V_O near the m-HfO2(001)/a-SiO2 interface (5.9 Å into the monoclinic HfO2 from interface 1, total charge 0, reaction: among the atoms of the O vacancy + H2, a step that breaks Hf-H, Hf-H and Hf-H and forms Hf-H and Hf-H) was studied in r2SCAN+rVV10 (remark: one path at one site in one model; a more direct path may be much lower; not checked against measurements), where its energy of the transition state relative to the neutral site alone and H2 in the gas equals -0.86 eV.